Calculated properties

We ran harmonic transition-state theory on optB88-vdW//rev-vdW-DF2 on the reaction AlH3(N(CH3)3)* → AlH3* + N(CH3)3* on Al-terminated γ-TiAl(110) precovered with 3.7 N(CH3)2 per nm² (1.37 nm² cell) (remark: the same calculation in rev-vdW-DF2 missed its lab check on clean surfaces' barriers; the barrier may be far too high, as the path may not begin at the reactant's lowest pose; the layer rearranges into a higher form than its reference, and a lower one may exist; the barrier may be far too high, as the top wasn't joined to the reactant; no saddle, as the path falls straight to the products; may be too fast, as any rise to the separated fragments isn't counted) and found that its log10 of the reactive uptake coefficient at 300 °C, excluding site blocking by the layer is 0.0.